Simulation summary

crystal  symmetry  system  theory  remark  result
amorphous SiO2 with an amorphous Al2O3 overlayer  -  Al atom (bonded to 4 O at 1.75 to 1.80 Å; 2.4 Å from the defect's centre; 4.2 Å into the amorphous Al2O3 from the interface) at an O vacancy (charge +2; 4.4 Å into the amorphous Al2O3 from the interface) in a stack  r²SCAN ΔSCF on HSE06 geometries  atoms' shifts narrowly missed their lab check; one small model of the interface; includes a wider rearrangement of the stack; the frozen core made Al's shifts 12% off in test molecules; not converged with the cell's size  Al 2p core-level shift with respect to the mean binding energy in the interior of a-Al2O3 without the defect 1.50 eV
W(110)/amorphous Al2O3/W(110) with an excess of 6.2 O atoms nm⁻²  -  Al atom (bonded to 4 O at 1.75 to 1.78 Å; 3.0 Å into the amorphous Al2O3 from the electrode's outer plane) in a stack  LAK ΔSCF on r²SCAN geometries  atoms' shifts narrowly missed their lab check; one small model of the interface; the stack has a lower, rebuilt form; the shift's zero is unsure by a few tenths of an eV; the frozen core made Al's shifts 12% off in test molecules  Al 2p core-electron binding energy shift (ΔCEBE), zeroed at the mean for amorphous Al2O3 lying 3 to 5.5 Å from the metal -0.05 eV
TiN(001)/a-Al2O3/TiN(001) stack with 5.2 extra O atoms per nm²  -  Al atom (bonded to 5 O at 1.84 to 1.94 Å and 1 N at 2.11 Å; 2.0 Å into the amorphous Al2O3 from the electrode's outer plane) in a stack  LAK ΔSCF on r²SCAN geometries  atoms' shifts narrowly missed their lab check; one small model of the interface; the stack has a lower, rebuilt form; the shift's zero is unsure by a few tenths of an eV; the frozen core made Al's shifts 12% off in test molecules  Al 2p core-electron binding energy shift (ΔCEBE), zeroed at the mean for amorphous Al2O3 lying 3 to 5.5 Å from the metal 0.04 eV
wurtzite aluminum nitride  -  complex formed by a Zn-for-Al substitution and a N vacancy (Zn_Al–V_N), charge 0, atom: Al with 3 N at 1.87 to 1.88 Å, 1.9 Å from the defect  PBEsol ΔSCF on r²SCAN geometries  such values missed their lab check, which had only other elements  E_B(Al 2p) − E_B(Al 2p, perfect crystal) 0.27 eV
α-aluminum oxide  R-3c  Sb-for-Al substitution (Sb_Al), charge -2, atom: Al with 6 O at 1.88 to 2.21 Å, 2.7 Å from the defect  HSE06 ΔSCF on r²SCAN geometries  such values missed their lab check, which had only other elements; less sure, as charge may have moved towards the hole  E_B(Al 2p) − E_B(Al 2p, perfect crystal) -0.86 eV
Al2O3 on Al0.25Ga0.75N(0001)  -  Al atom (bonded to 4 N at 1.89 to 1.93 Å; 1.7 Å into the Al0.25Ga0.75N from the interface at the N face (000-1) of Al0.25Ga0.75N) in a stack  r²SCAN ΔSCF on HSE06 geometries  atoms' shifts narrowly missed their lab check; one small model of the interface; the glass has partly ordered; the frozen core made Al's shifts 12% off in test molecules  aluminum 2p binding energy minus its average over the interior of the Al0.25Ga0.75N 0.12 eV
epitaxial Al0.25Ga0.75As constrained to the in-plane lattice of its GaAs(001) substrate  -  Al atom (bonded to 4 As at 2.45 Å; 0.7 Å into the Al0.25Ga0.75As from the interface) in a stack  PBEsol ΔSCF on HSE06 geometries  atoms' shifts narrowly missed their lab check; one small model of the interface; the alloy is an ordered stand-in; the frozen core made Al's shifts 12% off in test molecules  aluminum 2p binding energy minus its average over the interior of the Al0.25Ga0.75As -0.01 eV; initial-state contribution to the Al 2p core-level shift relative to the mean line inside the Al0.25Ga0.75As 0.00 eV; core-hole screening contribution to the Al 2p shift with respect to the average line in the interior of the Al0.25Ga0.75As -0.01 eV
amorphous Al2O3 on amorphous Si3N4  -  Al atom (bonded to 4 O at 1.69 to 1.82 Å; 1.2 Å into the amorphous Al2O3 from the interface) in a stack  r²SCAN ΔSCF on HSE06 geometries  atoms' shifts narrowly missed their lab check; one small model of the interface; the frozen core made Al's shifts 12% off in test molecules  Al 2p BE shift (reference: mean peak position inside the amorphous Al2O3 film) -0.98 eV
rhombohedral perovskite LAO  -  lanthanum–oxygen divacancy (V_La–V_O), charge -1, atom: Al with 5 O at 1.78 to 1.88 Å, 2.1 Å from the defect  r²SCAN ΔSCF  such values missed their lab check, which had only other elements  E_B(Al 2p) − E_B(Al 2p, perfect crystal) 0.01 eV; Al 2p initial-state CLS vs. defect-free bulk 0.02 eV; core-hole screening component of the aluminum 2p XPS chemical shift vs. the defect-free crystal -0.01 eV
monoclinic HfO2(001) film with Ti3AlC(001) top and bottom electrodes  -  Al atom (bonded to 8 Ti at 2.69 to 2.86 Å and 1 Hf at 3.00 Å; in the electrode's outer plane) in a stack  PBEsol ΔSCF on r²SCAN geometries  atoms' shifts narrowly missed their lab check; one small model of the interface; the stack's own moments are left out; the frozen core made Al's shifts 12% off in test molecules  XPS binding-energy shift of Al 2p referenced to the average line in the electrode's interior -0.46 eV; initial-state ΔBE(Al 2p) vs. mean line in the electrode interior -0.36 eV; core-hole screening contribution to the Al 2p binding energy shift from the average line position inside the electrode -0.10 eV
amorphous Al2O3 on bixbyite In2O3(001)  -  Al atom (bonded to 4 O at 1.76 to 1.85 Å; 4.3 Å into the amorphous Al2O3 from the interface) in a stack  HSE06 ΔSCF  atoms' shifts narrowly missed their lab check; one small model of the interface; the frozen core made Al's shifts 12% off in test molecules  Al 2p BE shift (reference: mean peak position inside the amorphous Al2O3 film) 0.39 eV
amorphous InGaZn4O7 with an amorphous Al2O3 overlayer  -  Al atom (bonded to 4 O at 1.70 to 1.80 Å; 1.8 Å from the defect's centre; 3.3 Å into the amorphous Al2O3 from the interface) at an O vacancy (charge +2; 5.1 Å into the amorphous Al2O3 from the interface) in a stack  HSE06 ΔSCF  atoms' shifts narrowly missed their lab check; one small model of the interface; includes a wider rearrangement of the stack; the frozen core made Al's shifts 12% off in test molecules  ΔE_B(Al 2p) relative to the same atom in the defect-free system 1.14 eV
amorphous InGaZnO4 with an amorphous Al2O3 overlayer  -  Al atom (bonded to 4 O at 1.76 to 1.81 Å; 3.1 Å from the defect's centre; 1.2 Å into the amorphous Al2O3 from the interface) at an O vacancy (charge 0; 2.0 Å into the amorphous Al2O3 from the interface) in a stack  HSE06 ΔSCF  atoms' shifts narrowly missed their lab check; one small model of the interface; includes a wider rearrangement of the stack; the frozen core made Al's shifts 12% off in test molecules; not converged with the cell's size  ΔE_B(Al 2p) relative to the same atom in the defect-free system 0.51 eV
Al2O3/4H-SiC(0001) interface  -  Al atom (bonded to 4 O at 1.76 to 1.80 Å; 4.5 Å into the amorphous Al2O3 from the interface at the Si face (0001) of 4H-SiC) in a stack  r²SCAN ΔSCF on HSE06 geometries  atoms' shifts narrowly missed their lab check; one small model of the interface; the frozen core made Al's shifts 12% off in test molecules  Al 2p BE shift (reference: mean peak position inside the amorphous Al2O3 film) -0.06 eV
Al2O3 on In0.5Ga0.5As(110)  -  Al atom (bonded to 4 O at 1.75 to 1.79 Å; 5.6 Å into the amorphous Al2O3 from the interface) in a stack  r²SCAN ΔSCF on HSE06 geometries  atoms' shifts narrowly missed their lab check; one small model of the interface; the alloy is an ordered stand-in; the frozen core made Al's shifts 12% off in test molecules  Al 2p BE shift (reference: mean peak position inside the amorphous Al2O3 film) 0.18 eV
amorphous Al2O3 with an amorphous HfO2 overlayer  -  Al atom (bonded to 5 O at 1.81 to 1.98 Å; 5.6 Å into the amorphous Al2O3 from the interface) in a stack  PBEsol ΔSCF on HSE06 geometries  atoms' shifts narrowly missed their lab check; one small model of the interface; the frozen core made Al's shifts 12% off in test molecules  Al 2p BE shift (reference: mean peak position inside the amorphous Al2O3 film) -0.14 eV; Al 2p XPS shift (initial-state part, referenced to the average peak position inside the amorphous Al2O3 film) -0.08 eV; final-state term of ΔE_B(Al 2p) relative to the mean line inside the a-Al2O3 -0.06 eV